DFT results

crystal; case; theory; remark; Fermi energy, from the orthorhombic HfO2 VBM, at which charge states +5 and +4 are equally stable [eV]; Fermi energy, from the orthorhombic HfO2 VBM, at which charge states +3 and +2 are equally stable [eV]; Fermi energy, from the orthorhombic HfO2 VBM, at which charge states +2 and +1 are equally stable [eV]
an O vacancy with 2 N in place of 2 O beside it near the interface of orthorhombic HfO2(100) on amorphous SiO2; 0.7 Å into the orthorhombic HfO2 from interface 1; r2SCAN; "one site in one model; a metastable level in HSE06; involves a charge at which two N have bonded as N2 or its anion; the defect moves or rebonds away from this site; includes a wider rearrangement of the stack; the same calculation in HSE06 missed its lab check"; 0.44; 2.73; 3.90